Task: estimate the HSE06 on r2SCAN geometries result for an In atom (with a share of the trapped electrons; neighbours O at 2.18, 2.24, 2.30 and 2.30 Å; nearest metal Zn at 3.05 Å; 1.75 Å from the defect) at an O vacancy (charge 0; the missing O was bonded to 2 In and 1 Zn; nearest metals In at 1.7 Å, In at 2.2 Å, Zn at 2.4 Å, In at 3.0 Å and In at 3.1 Å) in amorphous mixed oxide of indium, gallium and zinc in the atomic proportions 2:1:3 (remark: such values missed their lab check, which had only other elements; a learned potential made the glass).
Answer: ¹¹⁵In nuclear quadrupole coupling constant (C_Q) -200 MHz and quadrupolar asymmetry 0.53

Task: estimate the DFT-r2SCAN result for an O atom (neighbours Ga at 1.84 Å (which has 4 O), Ga at 1.98 Å (5 O), In at 2.14 Å (6 O); 2.47 Å from the defect) at interstitial H (charge -1; as H on metal; nearest metals Ga at 1.8 Å, In at 1.9 Å, Zn at 3.0 Å, In at 3.4 Å and In at 3.4 Å) in amorphous mixed oxide of indium, gallium and zinc in the atomic proportions 3:1:1 (remark: such values missed their lab check; a learned potential made the glass; usually not the lowest form at this charge).
Answer: ¹⁷O NMR quadrupolar coupling parameter C_Q 3.50 MHz and quadrupolar asymmetry 0.66

Task: estimate the r2SCAN+rVV10 result for the reaction Ge-Se + HCl → Ge-Cl + H-Se of one molecule with one Ge-Se bond in GeSe2 in the amorphous state (at one 2.4 Å bond picked for a low product, with the attacked Ge bonded to 4 Se, and the leaving Se to 2 Ge at an angle of 79° to the bond, at the transition state) (remark: a learned potential made the glass; the highest of 3 saddles).
Answer: imaginary frequency ωi of the unstable mode in an otherwise rigid glass 386 cm⁻¹, Ge–Se distance for the scissile bond (attacked to departing atom) 2.50 angstrom, distance between the attacked Ge and the Cl of the molecule 3.29 angstrom, distance of the transferred hydrogen atom from the molecule's chlorine atom 2.18 angstrom and distance between the leaving-group selenium and the transferring hydrogen 1.51 angstrom

Q: What does DFT-r2SCAN give for a C dangling bond (backed by three Si) near the interface of Al2O3 on 4H-SiC(0001) (0.9 Å into the 4H-SiC from interface 2, the C face, (000-1), of 4H-SiC against Al2O3, total charge 0, reaction: C-H → bare C + H in a nearby bond) (remark: one path at one site in one model; may include a change elsewhere in the stack; the same calculation in HSE06 missed its lab check)?
A: The ETS − EIS is 3.06 eV, the energy of the transition state relative to the final state is 0.69 eV and the reaction energy, ΔE is 2.37 eV.

Task: estimate the DD-RSH-CAM result for Na substituting for Zr in HfZrO4 (HZO) [#4] (an ordered alloy).
Answer: most positive stable charge 1 e and lowest stable defect charge state -3 e

Task: estimate the r2SCAN ΔSCF on r2SCAN+rVV10 geometries result for a C atom (bonded to 3 H and C) of intact adsorbed EtSH on fluorinated monoclinic HfO2(001) surface with 7.6 bridging F atoms per nm² (coverage 0.95 per nm²) (remark: its lab check passed, but had no case like this; one of several forms of this termination; the surface is metastable, as it has a lower form).
Answer: C 1s binding energy (referenced to the vacuum level of the adsorbate-free surface, calibrated to one measured line) 290.72 eV

Task: estimate the r2SCAN-D4//ωB97X-D3(BJ) result for the addition reaction MoOCl4 + HF → Mo(OH)Cl4F in the gas phase (remark: not checked against measurements).
Answer: 298 K activation enthalpy for the singlet channel measured from the separated-reactant asymptote 74.2 kJ mol⁻¹

Q: What does r2SCAN+rVV10//rev-vdW-DF2 give for the elementary step MoCl4* → MoCl3* + Cl* on Mo3Si(110) (Si termination) with N(CH3)2 pre-adsorbed at 3.7 per nm² (1.35 nm² cell) (remark: the same calculation in rev-vdW-DF2 missed its lab check on clean surfaces' barriers; the layer rearranges into a higher form than its reference, and a lower one may exist; the search may have missed a lower arrangement of the layer)?
A: The forward activation barrier from the adsorbed reactant is 0.70 eV, the energy of the activated complex relative to the reactant in the gas phase is -2.16 eV and the change in transition-state energy from the clean surface, with both energies relative to the gas is 0.70 eV.

Q: What does DFT-r2SCAN give for an O atom (bonded to 2 In and 2 Ga; 3.40 Å from the defect) at interstitial H (charge +1; as a hydroxyl; nearest metals Ga at 2.5 Å, In at 2.6 Å, In at 2.8 Å, In at 3.1 Å and In at 3.3 Å) in amorphous mixed oxide of indium, gallium and zinc in the atomic proportions 3:2:1 (remark: not checked against measurements; a learned potential made the glass; without the cell's charged background, about 0.2 eV higher per unit of positive charge; with the core hole its sign may differ)?
A: The initial-state contribution to the O 1s binding energy shift from the average over O atoms in the defect-free film is 0.42 eV and the initial-state O 1s core-level binding energy shift relative to the same atom in the defect-free structure is 0.06 eV.

Task: estimate the PBEsol (partly with r2SCAN force constants) + T-matrix and Boltzmann transport result for Ti substituting for C in 4H-silicon carbide [#186] (4H polytype, hexagonal (h) C site, charge +1, 1 unpaired electron, Ti relaxed off the site, like an interstitial beside a vacancy, no free-carrier scattering, 1e20 defects/cm³, averaged over directions) (remark: the same calculation in r2SCAN missed its lab check on dopants that give free carriers; the defect's scattering is probably a little low; leaves out scattering by the defect's spin or reorientation; from a small supercell, whose images affect the defect strongly).
Answer: phonon thermal conductivity at 300 K with defect-induced force-constant changes but no mass difference 164 W/mK

Task: estimate the DFT-r2SCAN result for the vacancy-Sn pair (V_O–Sn_Si) in alpha-quartz silicon dioxide (in its lowest form at each charge) (remark: not checked against measurements).
Answer: relaxation volume ΔV_rel of the 0 charge state 3.4 Å^3, dE_f/dε for biaxial strain in the (001) plane, tension positive, q = 0 -8 meV/%, lowest slope of formation energy vs. tensile strain among defect orientations, uniaxial stress along [100], charge 0 -11 meV/% and highest slope of formation energy vs. tensile strain among defect orientations, uniaxial stress along [100], charge 0 0 meV/%

Task: estimate the RPBE result for chlorine diffusion along the Σ11 (113)[1-10] symmetric tilt grain boundary in face-centered cubic gold (remark: the same calculation in r2SCAN missed its lab check).
Answer: migration energy of the substitutional chlorine–gold vacancy complex along [1-10] 0.72 eV, migration energy of the substitutional chlorine–gold vacancy complex along [33-2] 0.91 eV, migration energy of the Cl interstitial or interstitialcy along [1-10] 0.18 eV and migration energy of the Cl interstitial or interstitialcy along [33-2] 0.29 eV